Simulation summary

Q: What does r2SCAN+rVV10 give for rock-salt LiBr (Fm-3m)?
A: The bulk modulus is 30 GPa.
Experiment gives it a bulk modulus of 24.3 GPa (isothermal, static compression).

Q: What does HSE06 give for Al$_2$V$_2$O$_7$ (#15)?
A: The calculated least direct gap is 2.66 eV, the density is 3.54 g/cm³ and the energy above competing phases is 65 meV/atom.

Task: estimate the r2SCAN+rVV10 result for TiAuP (#12).
Answer: calculated band gap 0.00 eV

Q: What does r2SCAN give for B2O3 (Cc)?
A: The bulk modulus is 189 GPa.
When B2O3 (amorphous, glass) is measured, the bulk modulus is 14.2 GPa (ultrasonic).

Q: What does r2SCAN+rVV10 give for ThSe$_2$ (#62)?
A: The formation energy is -2.04 eV/atom.

Task: estimate the r2SCAN result for Fe$_2$Co$_5$Ga (#123).
Answer: net magnetic moment 1.83 μB/atom

Task: estimate the r2SCAN result for Si3N4 (Pnma).
Answer: formation energy -0.97 eV/atom
In experiments on Si3N4 (phase not stated), the formation enthalpy is -787.8 kJ/mol (298.15 K).

Q: What does r2SCAN+rVV10 give for ScSb3S6 (P21/m)?
A: The volume is 24.4 Å³/atom.